Simulation summary

| Compound | Space group | Method | Result |
|---|---|---|---|
| trigonal Cl₆Cs₂LiV | P3̄m1, trigonal | r²SCAN+U+rVV10 | avg. Bader charge (Cs) 0.88 e; avg. Bader charge (Li) 0.90 e; avg. Bader charge (V) 1.77 e; avg. Bader charge (Cl) -0.74 e |
| orthorhombic Ca₂GaTe₅Y | Cmc2₁, orthorhombic | r²SCAN+rVV10 | avg. Bader charge (Ca) 1.51 e; avg. Bader charge (Y) 1.85 e; avg. Bader charge (Ga) 0.64 e; avg. Bader charge (Te) -1.10 e |
| monoclinic ordered Rb₀.₅K₀.₅AsS₂ | C2, monoclinic | r²SCAN+rVV10 | avg. Bader charge (Rb) 0.82 e; avg. Bader charge (K) 0.84 e; avg. Bader charge (As) 0.85 e; avg. Bader charge (S) -0.84 e |
| CoVSe4 | Pmn21 | r²SCAN+rVV10 | avg. Bader charge (Co) 0.47 e; avg. Bader charge (V) 1.40 e; avg. Bader charge (Se) -0.47 e |